r2SCAN meta-GGA predicts that Cl5Cs2MoO (space group I4mm) has a largest atomic spin magnetic moment of 0.481 μB. DFT (PBEsol) gives the Ru2VZn (110) surface (space group Fm-3m) (thickness t = 6.3 Å) an E_surf of 2.47 J/m^2. HISS gives the beta-silver cadmium iodide (101) surface (space group I-42m) (thickness t = 17.0 Å) a calculated VBM–CBM gap of 3.60 eV. PET-OMAD-S (machine-learned potential) gives the TiZn5Zr4 (110) surface (space group P4/mmm) (thickness t = 9.2 Å) an E_surf of 1.80 J/m^2. optB88-vdW predicts that AsHf2Mg2Sb (space group Cmcm) (remark: doubtful: it includes the strain energy of another functional's geometry) has an alloy formation enthalpy from the I4/mmm parent compounds MgHfSb and MgHfAs of 18.53 meV per atom. vdW-DF-cx predicts that a Zn atom occupying an Al lattice site (Zn_Al) (site 2 of 3) in Al3As4Ga2P (space group R3m) (sublattice concentration 1/21) (remark: doubtful: it includes the strain energy of another functional's geometry) has a ΔE_sub of 1.25 eV. DFT (PBEsol) predicts that a Si atom occupying an Al lattice site (Si_Al) (site 3 of 3) in Al5In2Sb7 (space group I-4m2) (sublattice concentration 1/10) has a ΔE_sub of 1.38 eV. SG4 gives the (100) surface of Y8RuCu2 (space group C2/m) (8.1 Å film) (remark: doubtful: it includes the strain energy of another functional's geometry) an E_surf of 1.29 J/m^2. r2SCAN meta-GGA gives a Bi atom occupying a Pb lattice site (Bi_Pb) in PbSe2Sr (space group P4/mmm) (sublattice concentration 1/8) (remark: doubtful) a total spin magnetic moment of the cell of 0.500 μB and a largest atomic spin magnetic moment of 0.190 μB. SG4 gives Sb substituting for Hg (site 2 of 2) in CdHg3Se4 (space group Pmn21) (8.33% Sb) a calculated largest eigenvalue gap in the neighborhood of the Fermi level of 0.304 eV and a calculated HOMO-LUMO energy gap ΔE_HL of 0.000 eV. DFT (PBEsol) gives a neutral vacant Sb site (Va_Sb) (next to 1 B) in BIn4Sb5 (space group Cm) (relative to the pure elements, supercell of 30 atoms) an E_f of 1.89 eV. r2SCAN meta-GGA gives the Al6RhZn2 (10-10) surface (space group P-62m) (thickness t = 18.4 Å) an E_surf of 0.94 J/m^2. DFT (PBEsol) predicts that a S atom occupying a C lattice site (S_C) (next to 1 Cr and 5 Mo) in C6CrMo5 (space group Imm2) (sublattice concentration 1/12) has a mean density of states in a window of roughly ±0.4 eV centred on E_F of 0.256 states/eV per atom. DFT (PBEsol) gives a Cd atom occupying an Au lattice site (Cd_Au) (5-fold site) in Au3BiGa4Sr2 (space group C222) (sublattice concentration 1/9) a ΔE_sub of 1.03 eV. SCAN+rVV10 gives SeSn2Te (space group Pmc2_1) a mean atomic volume of 29.9 Å3/atom. vdW-DF2 gives a neutral vacant As site (Va_As) (site 1 of 4) in As2GaIn2Sb (space group Pmm2) (relative to the pure elements, supercell of 24 atoms) (remark: doubtful: it includes the strain energy of another functional's geometry) an E_f of 1.18 eV. DFT (PBEsol) predicts that the C2MoV (10-10) surface (space group P-3m1) (thickness t = 7.4 Å) has an E_surf of 2.28 J/m^2. r2SCAN meta-GGA gives a neutral Ni-on-Al antisite in a sheet of Ni5AlSe2 (32-atom cell) an E_vac − E_F of 4.98 eV. DFT (PBEsol) predicts that Ti substituting for Mn in MnAl (space group Pm-3m) (1 in 16) (remark: doubtful) has a total spin magnetic moment of the cell of 25.9 μB. DFT (PBEsol) gives a neutral Te interstitial in Ge7S2SeTe4 (space group Cm) (42-atom cell, from the pure elements) an E_f of 2.13 eV. r2SCAN meta-GGA predicts that the HfLi2Na2O4 (001) surface (space group C2/m) (thickness t = 6.1 Å) (remark: doubtful: two programs disagree under PBEsol) has an electron affinity of 0.86 eV. r2SCAN meta-GGA predicts that Cu3S4Ti (space group I-42m) has a mean density of states in a window of roughly ±0.4 eV centred on E_F of 0.722 states/eV per atom. DFT-LDA predicts that MgCuSTe (space group Cc) (remark: doubtful: it includes the strain energy of another functional's geometry) has an E_form of -0.57 eV/atom. HISS predicts that the CaRuSn (100) surface (space group P4/nmm) (thickness t = 6.8 Å) (remark: doubtful: it includes the strain energy of another functional's geometry) has an E_surf of 1.36 J/m^2.